{"formula": "cobalt disilicide", "sg": "Fm3̄m", "case": "Ir substitutional on Si (Ir_Si)", "xc": "RPBE on r²SCAN geometries", "remark": "not checked against measurements", "solution energy of Ir relative to bulk Ir and bulk Si [eV]": 0.70}
{"formula": "Mn interstitial in hydrogenated amorphous silicon carbonitride (a-SiCN:H, 39 at.% H)", "case": "charge +2, Fermi level at mid-gap, mean over cells' lowest sites", "xc": "HSE06 on r²SCAN geometries", "remark": "not checked against measurements; the glass is a bond-switching model; the glass settled further in some cells", "solution energy relative to a free Mn atom [eV]": -0.24}
{"formula": "titanium disilicide", "sg": "Cmcm", "case": "I bound to the Si vacancy, the lowest of the inequivalent Si sites, I next to 4 Ti and 8 Si, including the vacancy's formation, I taken from HI with release of H2, removed Si referred to the pure element", "xc": "RPBE on rescaled r²SCAN geometries", "remark": "not checked against measurements", "solution energy E_sol excluding zero-point energy [eV]": 4.36, "solution energy including r2SCAN zero-point energy [eV]": 4.38}
{"formula": "tantalum diboride", "sg": "P6/mmm", "case": "Mn substitutional on Ta (Mn_Ta)", "xc": "optB86b-vdW on r²SCAN geometries", "remark": "not checked against measurements", "solution energy of Mn relative to bulk Mn and bulk Ta [eV]": 1.01}
{"formula": "aluminum", "sg": "Fm3̄m", "case": "Br interstitial (Brᵢ), most stable site, Br next to 4 Al, Br taken from Br2 gas", "xc": "r²SCAN+rVV10 on rescaled r²SCAN geometries", "remark": "not checked against measurements; the small cell strains the interstitial, raising its energy", "solution energy E_sol excluding zero-point energy [eV]": 4.71, "solution energy including r2SCAN zero-point energy [eV]": 4.74}
{"formula": "titanium trialuminide", "sg": "I4/mmm", "case": "Re substitutional on Ti (Re_Ti), rich limits set by the pure elements or spontaneous vacancies, ignoring other compounds", "xc": "RPBE on r²SCAN geometries", "remark": "not checked against measurements", "solution energy of Re under Ti-rich conditions, relative to bulk Re [eV]": 0.58, "solution energy of Re under Al-rich conditions, relative to bulk Re [eV]": -0.98}
{"formula": "vanadium", "sg": "Im3̄m", "case": "B interstitial (Bᵢ), most stable site, B next to 6 V, B taken from B2H6 with release of H2", "xc": "PBEsol on rescaled r²SCAN geometries", "remark": "the same calculation in r2SCAN missed its lab check on heats of solution; run without spin, though r2SCAN would give the crystal moments", "solution energy E_sol excluding zero-point energy [eV]": 0.25, "solution energy including r2SCAN zero-point energy [eV]": -0.07}
{"formula": "an extra Zn atom in amorphous Y2O3", "case": "charge 0, mean over cells' lowest sites", "xc": "r²SCAN+rVV10 on r²SCAN geometries", "remark": "not checked against measurements; a learned potential made the glass; the glass settled further in some cells", "E_sol vs. bulk Zn [eV]": 0.56, "solution energy relative to a free Zn atom [eV]": -1.13}
{"formula": "Ti2CN", "sg": "I41/amd", "case": "Ir on C's site, an ordered alloy", "xc": "optB86b-vdW on r²SCAN geometries", "remark": "not checked against measurements", "Ir impurity formation energy, referenced to bulk Ir and diamond [eV]": 5.83}
{"formula": "amorphous Nb₂O₅ network", "case": "one H2O molecule, at one cell's lowest site, centred 2.34 Å from the nearest atom of the undisturbed glass, closest contact H to O 1.72 Å", "xc": "r²SCAN on r²SCAN+rVV10 geometries", "remark": "not checked against measurements; a learned potential made the glass; for the intact gas, which may also react with the glass", "dissolution energy (referenced to the free gas, negative if favorable) [eV]": -1.08}
{"formula": "zirconium mononitride", "sg": "Fm3̄m", "case": "B interstitial (Bᵢ), most stable site, B takes a site of N and pushes that atom out, B next to 1 N, host N displaced off the lattice sites, B taken from B2H6 with release of H2", "xc": "PBEsol on rescaled r²SCAN geometries", "remark": "not checked against measurements", "solution energy E_sol excluding zero-point energy [eV]": 3.91, "solution energy including r2SCAN zero-point energy [eV]": 3.61}
{"formula": "titanium monosilicide", "sg": "Pnma", "case": "Mo substitutional on Si (Mo_Si), rich limits set by the pure elements or spontaneous vacancies, ignoring other compounds", "xc": "PBEsol on r²SCAN geometries", "remark": "not checked against measurements", "solution energy of Mo under Ti-rich conditions, relative to bulk Mo [eV]": 1.33, "solution energy of Mo under Si-rich conditions, relative to bulk Mo [eV]": 3.03}
{"formula": "tantalum mononitride", "sg": "P6̄2m", "case": "Ru substitutional on N (Ru_N), rich limits set by the pure elements or spontaneous vacancies, ignoring other compounds", "xc": "PBEsol on r²SCAN geometries", "remark": "not checked against measurements; may not be converged with the cell's size", "solution energy of Ru under Ta-rich conditions, relative to bulk Ru [eV]": 5.31, "solution energy of Ru under N-rich conditions, relative to bulk Ru [eV]": 8.00}
{"formula": "purple gold", "sg": "Fm3̄m", "case": "Mn substitutional on Au (Mn_Au)", "xc": "RPBE on r²SCAN geometries", "remark": "not checked against measurements", "solution energy of Mn relative to bulk Mn and bulk Au [eV]": 1.71}
{"formula": "Al₃Ni₂", "sg": "P3̄m1", "case": "B bound to the Al vacancy, the lowest of the inequivalent Al sites, B next to 6 Ni and 6 Al, including the vacancy's formation, B taken from B2H6 with release of H2, removed Al referred to the pure element", "xc": "r2SCAN", "remark": "not checked against measurements", "solution energy E_sol excluding zero-point energy [eV]": 2.23, "heat of solution with zero-point correction [eV]": 1.83}
{"formula": "dititanium nitride", "sg": "P4₂/mnm", "case": "Rh interstitial (Rhᵢ)", "xc": "optB86b-vdW on r²SCAN geometries", "remark": "not checked against measurements", "Rh defect formation energy (reference: elemental bulk Rh) [eV]": 3.44}
{"formula": "borosilicate glass with 4 B per 15 Si and one extra Ir atom", "case": "charge 0, mean over cells' lowest sites", "xc": "r²SCAN+rVV10 on r²SCAN geometries", "remark": "not checked against measurements; the glass is a bond-switching model", "E_sol vs. bulk Ir [eV]": 4.96, "solution energy relative to a free Ir atom [eV]": -2.62}
{"formula": "niobium mononitride", "sg": "P6̄m2", "case": "F bound to the Nb vacancy, F next to 2 Nb and 4 N, including the vacancy's formation, F taken from F2 gas, removed Nb referred to the pure element", "xc": "PBEsol on rescaled r²SCAN geometries", "remark": "not checked against measurements", "solution energy E_sol excluding zero-point energy [eV]": 1.64, "solution energy including r2SCAN zero-point energy [eV]": 1.69}
{"formula": "RuAl", "sg": "Pm-3m", "case": "Cd on Al's site", "xc": "PBEsol on r²SCAN geometries", "remark": "not checked against measurements", "solution energy of Cd relative to bulk Cd and bulk Al [eV]": 2.91}
{"formula": "titanium diboride", "sg": "P6/mmm", "case": "Ge substitutional on Ti (Ge_Ti), rich limits set by the pure elements or spontaneous vacancies, ignoring other compounds", "xc": "PBEsol on r²SCAN geometries", "remark": "not checked against measurements; may not be converged with the cell's size", "solution energy of Ge under Ti-rich conditions, relative to bulk Ge [eV]": 7.10, "solution energy of Ge under B-rich conditions, relative to bulk Ge [eV]": 3.72}
{"formula": "divanadium nitride", "sg": "P3̄1m", "case": "Zn substitutional on vanadium (Zn_V), rich limits set by the pure elements or spontaneous vacancies, ignoring other compounds", "xc": "r2SCAN", "remark": "not checked against measurements", "solution energy of Zn under V-rich conditions, relative to bulk Zn [eV]": 2.66, "solution energy of Zn under N-rich conditions, relative to bulk Zn [eV]": 1.02}
{"formula": "Al₃Ru₂", "sg": "I4/mmm", "case": "Cr substitutional on Ru (Cr_Ru)", "xc": "r2SCAN", "remark": "not checked against measurements", "solution energy of Cr relative to bulk Cr and bulk Ru [eV]": 1.30}
{"formula": "amorphous ZnSnO₃ network", "case": "one H2O molecule, at one cell's lowest site, centred 2.42 Å from the nearest atom of the undisturbed glass, closest contact H to O 1.71 Å", "xc": "r²SCAN+rVV10", "remark": "not checked against measurements; a learned potential made the glass; for the intact gas, which may also react with the glass; the energy may include a settling of the glass; a lower site may be missing", "dissolution energy (referenced to the free gas, negative if favorable) [eV]": -0.60, "ZPE correction to E_sol [eV]": 0.13}
{"formula": "pentatitanium trisilicide", "sg": "P6₃/mcm", "case": "Mg substitutional on Ti (Mg_Ti), the lowest of the inequivalent sites", "xc": "r2SCAN", "remark": "not checked against measurements", "solution energy of Mg relative to bulk Mg and bulk Ti [eV]": 1.45}
{"formula": "amorphous ZrSiO4", "case": "one H2O molecule, at one cell's lowest site, centred 1.96 Å from the nearest atom of the undisturbed glass, closest contact H to O 1.60 Å", "xc": "r²SCAN+rVV10", "remark": "not checked against measurements; a learned potential made the glass; bonds of the glass change; for the intact gas, which may also react with the glass", "dissolution energy (referenced to the free gas, negative if favorable) [eV]": -1.40, "ZPE correction to E_sol [eV]": 0.14}
{"formula": "TiC", "sg": "Fm-3m", "case": "V on Ti's site, rich limits set by the pure elements or spontaneous vacancies, ignoring other compounds", "xc": "PBEsol on r²SCAN geometries", "remark": "not checked against measurements", "solution energy of V under Ti-rich conditions, relative to bulk V [eV]": -0.52, "solution energy of V under C-rich conditions, relative to bulk V [eV]": -1.19}
{"formula": "tantalum monocarbide", "sg": "Fm3̄m", "case": "vanadium substitutional on Ta, rich limits set by the pure elements or spontaneous vacancies, ignoring other compounds", "xc": "PBEsol on r²SCAN geometries", "remark": "not checked against measurements", "solution energy of V under Ta-rich conditions, relative to bulk V [eV]": -0.38, "solution energy of V under C-rich conditions, relative to bulk V [eV]": -0.81}
{"formula": "nickel monoaluminide", "sg": "Pm3̄m", "case": "La substitutional on Ni (La_Ni)", "xc": "optB86b-vdW on r²SCAN geometries", "remark": "not checked against measurements; may not be converged with the cell's size", "solution energy of La relative to bulk La and bulk Ni [eV]": 5.59}
{"formula": "Si atom dissolved interstitially in amorphous W₅₀Si₂₀N₃₀", "case": "relaxed from the largest voids, mean over sites", "xc": "r2SCAN", "remark": "not checked against measurements; a learned potential made the glass; the glass settled further at some sites", "E_sol vs. bulk Si [eV]": 0.66}
{"formula": "NiSi2", "sg": "Fm-3m", "case": "Sc on Si's site", "xc": "optB86b-vdW on r²SCAN geometries", "remark": "not checked against measurements", "solution energy of Sc relative to bulk Sc and bulk Si [eV]": -0.74}
{"formula": "ScAl", "sg": "Pm-3m", "case": "Sn on Sc's site, rich limits set by the pure elements or spontaneous vacancies, ignoring other compounds", "xc": "PBEsol on r²SCAN geometries", "remark": "not checked against measurements; may not be converged with the cell's size", "solution energy of Sn under Sc-rich conditions, relative to bulk Sn [eV]": 1.40, "solution energy of Sn under Al-rich conditions, relative to bulk Sn [eV]": 0.47}
{"formula": "Mo atom dissolved interstitially in amorphous Ta₃N₅", "case": "charge +4, Fermi level at mid-gap, mean over cells' lowest sites", "xc": "PBEsol on r²SCAN geometries", "remark": "not checked against measurements; a learned potential made the glass", "E_sol vs. bulk Mo [eV]": -2.56, "solution energy relative to a free Mo atom [eV]": -9.68}